{"formula": "B3N2P", "sg": "I-4m2, #119", "xc": "PET-OMat-S (machine-learned potential)", "ΔE_f [eV/atom]": -0.53}
{"formula": "LaCoAl", "sg": "C2/m, #12", "xc": "MACE-MPA-0 (machine-learned potential)", "ΔE_f [eV/atom]": -0.43}
{"formula": "VCu", "sg": "Pm-3m", "xc": "DFT-PBEsol", "ΔE_f [eV/atom]": 0.30}
{"formula": "TiRhCuAl", "sg": "F-43m", "xc": "RPA@r²SCAN", "ΔE_f [eV/atom]": -0.62}